DFT results

crystal, case, theory, remark, "log10 of the net rate per site in s⁻¹, ignoring competing reactions (150 °C)", "log10 of the net rate per site in s⁻¹, ignoring competing reactions (250 °C)", "log10 of the net rate per site in s⁻¹, ignoring competing reactions (350 °C)", "log10 of the net rate per site in s⁻¹, ignoring competing reactions (450 °C)"
"amorphous SiO2 with 4.1 OH per nm², carrying the product of O-H* + MoCp2H2 → O-MoH(C5H5)2* + H2", "reaction MoH(C5H5)2* + H2 → MoH2(C5H5)2* + H* (with that H on an atom that held the fragment), 1.45 nm² cell, gas at 10 Pa", transition-state theory on ωB97M-V//r²SCAN+rVV10, "not checked against measurements; a by-product's leaving isn't counted; a product has no bond to the surface, and might desorb; an approximate top, which may be no true saddle; one patch of a glass that a learned potential made; other bonds change too; the precursor's own reaction is doubtful; the product can fall back, so it assumes a further step that takes 1 s; the slab has a lower form", -10.7, -9.0, -9.2, -9.5